First-principles data

Ru4IrCu3Al6 [Amm2], Sn substituting for Al (site 2 of 6), 16.7% Sn
functional: r2SCAN
electronic density of states near the Fermi level (within about 0.4 eV): 0.487 states/eV per atom

TaMoN2 [P3m1]
functional: PBEsol
electronic density of states near the Fermi level (within about 0.4 eV): 0.323 states/eV per atom

TiN
functional: optB88-vdW
electronic density of states near the Fermi level (within about 0.4 eV): 0.426 states/eV per atom

CaPd₂Ge₂ [I4/mmm, No. 139]
functional: r2SCAN
electronic density of states near the Fermi level (within about 0.4 eV): 0.493 states/eV per atom

HfZr₃C₂N₂ [Cm, No. 8]
functional: PBE
electronic density of states near the Fermi level (within about 0.4 eV): 0.251 states/eV per atom

AgAlTe2 [Pm], Cd substituting for Ag (site 3 of 4), 12.5% Cd
functional: PBE
electronic density of states near the Fermi level (within about 0.4 eV): 0.467 states/eV per atom

delta-Pd2Al3 [P-3m1], neutral Pd vacancy, 30-atom cell
functional: r2SCAN
electronic density of states near the Fermi level (within about 0.4 eV): 0.256 states/eV per atom

La₂CuAl₇ [P4mm, No. 99]
functional: PBEsol
electronic density of states near the Fermi level (within about 0.4 eV): 0.382 states/eV per atom

SnP₃ [R-3m, No. 166]
functional: LAK
electronic density of states near the Fermi level (within about 0.4 eV): 0.199 states/eV per atom

C15 TaV2 [Fd-3m], Hf substituting for Ta, 1 in 8
functional: r2SCAN
remark: doubtful
electronic density of states near the Fermi level (within about 0.4 eV): 1.117 states/eV per atom

BaSiGe [I4₁md, No. 109]
functional: r2SCAN
electronic density of states near the Fermi level (within about 0.4 eV): 0.317 states/eV per atom

SnSi₂Ge₃ [P3m1, No. 156], neutral V_{Ge} (next to 4 Si), 24 atoms/cell
functional: PBEsol
electronic density of states near the Fermi level (within about 0.4 eV): 0.237 states/eV per atom

SiAl₇ [P4/mmm, No. 123], Hg_{Si}, substitution level 1/8
functional: PBEsol
electronic density of states near the Fermi level (within about 0.4 eV): 0.408 states/eV per atom

NbWS₂Se₂ [P-6m2, No. 187]
functional: vdW-DF-cx
electronic density of states near the Fermi level (within about 0.4 eV): 0.401 states/eV per atom

CuOsO₃ [R-3c, No. 167]
functional: LDA
electronic density of states near the Fermi level (within about 0.4 eV): 0.700 states/eV per atom

MoVS₂Se₂ [P-6m2, No. 187], neutral Hᵢ, 24 atoms/cell
functional: LDA
electronic density of states near the Fermi level (within about 0.4 eV): 0.334 states/eV per atom
net spin magnetization integrated over the cell: 0.001 μB
largest local spin magnetic moment μ_spin: 0.000 μB